Simulation summary

TiAuZn2 [Fm-3m] by MACE-MPA-0 (machine-learned potential) → bulk elastic modulus 118 GPa
N2 S1 Ti2 [I4/mmm] by PET-OMAD-S (machine-learned potential) → E_form -1.43 eV/atom
ordered Zn0.25Mg0.75Se0.25Te0.5S0.25 [Pm] by r²SCAN+D4 → average high-frequency dielectric constant 5.120, static refractive index n(0) averaged over directions 2.263
niobium nickel silicide (NbNi2Si2) [I4/mmm] by r2SCAN → E_form -0.60 eV/atom
vanadium molybdenum telluride (V2MoTe6) [C2/m] by rVV10 → lowest zone-center optical phonon frequency (negative if imaginary) 56.59 cm^-1
Ga2 N1 P1 [R3m], +3% equibiaxial strain in (0001), other strain components zero by LDA → strain energy 21.18 meV/atom, average of the two in-plane principal stresses (tension taken as positive) 6.873 GPa
Ba1 Ca2 O1 Sb2 Sr1 [I4mm] by HSE06 → E_form -1.78 eV/atom
ordered Zr0.5Ti0.5GeSb [P4mm] by BEEF-vdW → E_form -0.46 eV/atom
Nb4CuSn [I422], on the lattice of Nb4CuGa by SCAN+rVV10 → density of states N(E) averaged over approximately E_F ± 0.2 eV 0.678 states/eV per atom
strontium cadmium phosphide (SrCd2P2) [P-3m1] by vdW-DF-cx → mean atomic volume 23.5 Å³ per atom
strontium silver gold oxide (Sr2AgAuO4) [C2/m], +1% biaxial strain parallel to (100) by r2SCAN → lowest zone-center optical phonon frequency (negative if imaginary) 59.39 cm^-1
tetragonal yttrium dicarbide [I4/mmm] by MS2 → density of states N(E) averaged over approximately E_F ± 0.2 eV 0.254 states/eV per atom, mean Fermi speed 9.337 10⁵ m/s
tin magnesium selenide (SnMgSe2) [P6_3mc], ε_[1-100] = -0.8%, uniaxial by rVV10 (remark: without LO-TO splitting) → highest phonon wavenumber at q = 0 (without LO–TO splitting) 294 cm^-1
Be-Sc compound Be5Sc [P6/mmm] by rSCAN → E_form -0.22 eV/atom
C4 Nb1 Si1 Zr2 [P3m1] by PBEsol → bulk elastic modulus 168 GPa
Ag-In-Sn compound AgInSn [Ima2] by r2SCAN → mean atomic volume 23.0 Å³ per atom
cesium sodium mercury phosphide (Cs2Na2HgP2) [R-3m] by PBEsol → calculated lowest direct band-gap energy E_dir 1.039 eV
Se8 Sn3 Te1 [R-3m], strained +2.25% in shear between [11-20] and [0001] by optB88-vdW → density of states N(E) averaged over approximately E_F ± 0.4 eV 0.180 states/eV per atom
LiBa2AgP2 [P-6m2] by PBEsol → average electron effective mass 0.45 m_e
Bi3 Br4 S4 Sb1 [P1], +2.4% biaxial strain parallel to (100) by rVV10 → mean atomic volume 29.1 Å³ per atom
cesium erbium sulfide (CsErS2) [R-3m], -1.2% biaxial strain parallel to (0001) by PET-OMat-S (machine-learned potential) → lowest zone-center optical phonon frequency (negative if imaginary) 51.88 cm^-1
strontium plumbate [C2/m] by SevenNet-l3i5+D3(BJ) (machine-learned potential) → VRH shear modulus G 21.81 GPa, E_Hill 60.51 GPa, highest zone-center phonon frequency of the computed cell 553.9 cm^-1, polycrystalline Poisson's ratio ν (Hill average) 0.387, polycrystalline longitudinal sound velocity 4.177 km/s, S-wave velocity of the polycrystalline material 1.791 km/s
ordered Hg0.5Zn0.5Se [Cm], at a pressure of 2 GPa by PET-MAD-S 1.6 (machine-learned potential) (remark: without LO-TO splitting) → highest phonon wavenumber at q = 0 (without LO–TO splitting) 226 cm^-1
S4 Si1 Te1 [P2/m] by rev-vdW-DF2 → mean atomic volume 21.7 Å³ per atom
tin silver germanide (SnAgGe) [F-43m] by r2SCAN → E_form 0.28 eV/atom
Zn-La-Pt-Au compound ZnLaPtAu [R3m] by revTPSS → mean atomic volume 20.7 Å³ per atom
zirconium indium nitride (Zr2InN) [P6_3/mmc], ε_[0001] = +1.5%, uniaxial by PET-OMat-S (machine-learned potential) → lowest zone-center optical phonon frequency (negative if imaginary) 61.04 cm^-1
Cd1 Pb4 S3 Se2 [I4mm] by PET-OMat-S (machine-learned potential) → E_form -0.53 eV/atom
Ba2SrSc [P4mm] by rev-vdW-DF2 (remark: doubtful) → mean Fermi speed 1.979 10⁵ m/s
Ti4In3 [P6/mmm] by HSE12s+SOC → mean atomic volume 18.8 Å³ per atom
carbon subsulfide [Cmce], at a pressure of 2 GPa by r²SCAN+D3(BJ) → lowest zone-center optical phonon frequency (negative if imaginary) 41.04 cm^-1
Ca-Au-Zn compound CaAu5Zn [I-4m2] by PET-OMat-S (machine-learned potential) (remark: without LO-TO splitting) → highest phonon wavenumber at q = 0 (without LO–TO splitting) 180 cm^-1